r2SCAN meta-GGA predicts that CsK3H3Br [Pmmm] has an average distance between K and its 6 nearest neighbours of 3.076 Å. r2SCAN meta-GGA predicts that ordered Cs0.2K0.2Na0.6H [Cm] has an average distance between K and its 6 nearest neighbours of 2.712 Å and an average distance between Na and its 6 nearest neighbours of 2.574 Å. r2SCAN meta-GGA predicts that KNa5H4F2 [Cm] has an average distance between K and its 6 nearest neighbours of 2.572 Å and an average distance between Na and its 6 nearest neighbours of 2.411 Å. r2SCAN meta-GGA gives Cs3KH3Br [Pmmm] an average distance between K and its 6 nearest neighbours of 3.155 Å. r2SCAN meta-GGA gives K2NaSbS2Se2 [Fmm2] an average distance between K and its 6 nearest neighbours of 3.382 Å. r2SCAN meta-GGA gives ordered Rb0.2K0.8F [C2/m] an average distance between K and its 6 nearest neighbours of 2.674 Å. r2SCAN meta-GGA gives ordered Rb0.2Cs0.4K0.4F [C2/m] an average distance between K and its 6 nearest neighbours of 2.737 Å and an average distance between Cs and its 6 nearest neighbours of 2.946 Å. HSE06 hybrid DFT predicts that Cs4KNaAt6 [C2/m] has an average distance between K and its 6 nearest neighbours of 3.691 Å and an average distance between Na and its 6 nearest neighbours of 3.528 Å. HSE06 hybrid DFT predicts that CsRbKAt3 [C2/m] has an average distance between K and its 6 nearest neighbours of 3.734 Å and an average distance between Rb and its 6 nearest neighbours of 3.792 Å. HSE06 hybrid DFT predicts that KLi5F6 [C2/m] has an average distance between K and its 6 nearest neighbours of 2.472 Å and an average distance between Li and its 6 nearest neighbours of 2.139 Å. r2SCAN meta-GGA predicts that KNa2SbS2Se2 [Fmm2] has an average distance between K and its 6 nearest neighbours of 3.358 Å. HSE06 hybrid DFT gives RbKLaYO4 [P2/m] an average distance between K and its 6 nearest neighbours of 2.853 Å and an average distance between Rb and its 6 nearest neighbours of 2.941 Å.